Task: estimate the r2SCAN result for the neutral C_N defect in TiHf₂C₂N [P3m1, #156] (24-atom cell).
Answer: D(E) averaged from about 0.4 eV below to about 0.4 eV above E_F 0.191 states/eV per atom

Task: estimate the PBEsol result for hexagonal ScRuSi.
Answer: D(E) averaged from about 0.4 eV below to about 0.4 eV above E_F 0.312 states/eV per atom

Task: estimate the HSE06 result for the neutral V_Al defect in ScRhGaAl₄ [P4/mmm, #123] (28-atom cell).
Answer: D(E) averaged from about 0.4 eV below to about 0.4 eV above E_F 0.294 states/eV per atom

Q: What does PBEsol give for the In_Ga defect (site 2 of 2) in Ti₄AuGa₃ [P4/mmm, #123] (1 in 12)?
A: The D(E) averaged from about 0.4 eV below to about 0.4 eV above E_F is 0.798 states/eV per atom.

Q: What does mBEEF give for Ti₃Ir [Fm3̄m, #225]?
A: The D(E) averaged from about 0.4 eV below to about 0.4 eV above E_F is 1.440 states/eV per atom.

Q: What does r2SCAN give for the Pt_Si defect in Nb₃Si₂ [P4/mbm, #127] (1 in 12)?
A: The D(E) averaged from about 0.4 eV below to about 0.4 eV above E_F is 0.468 states/eV per atom.

Q: What does r2SCAN give for ZrMoS₂Te₂ [P3m1, #156]?
A: The D(E) averaged from about 0.4 eV below to about 0.4 eV above E_F is 0.355 states/eV per atom.

Task: estimate the vdW-DF-cx result for Pd substituting for Au in Mg2AuAg [Fm-3m] (1 in 16) (remark: doubtful).
Answer: D(E) averaged from about 0.4 eV below to about 0.4 eV above E_F 0.264 states/eV per atom